Computed values

We ran r2SCAN meta-GGA on an O vacancy next to substitutional Sr on the Zr site (VO–SrZr) in baddeleyite (ZrO₂) (O site (3 × Zr, 2.05–2.16 Å), q = -2) (remark: such values missed their lab check) and found that its initial-state ΔEB(O 1s), defective minus perfect crystal, for a single atom 3.3 Å from the defect centre (lower signed value of 2 site types there) is -0.77 eV, its O 1s BE shift vs. defect-free bulk in the initial-state approximation (single atom 3.3 Å from the defect centre, higher-valued of 2 environments at this distance) is -0.30 eV, its initial-state ΔBE(O 1s) vs. defect-free crystal (single atom at r = 3.4 Å from defect center) is -0.73 eV, its initial-state ΔBE(O 1s) vs. defect-free crystal (single atom at r = 3.5 Å from defect center) is -0.21 eV and its initial-state ΔBE(O 1s) vs. defect-free crystal (single atom at r = 3.9 Å from defect center) is -0.22 eV.
When a 4-atom Sn cluster on CH₃-terminated Si(111), with one CH₃ per top-layer Si atom (no reaction with the surface) is calculated with r²SCAN+rVV10 (remark: this method missed its lab check), the heaped or upright form energy, taken relative to the flat-lying form is 0.22 eV.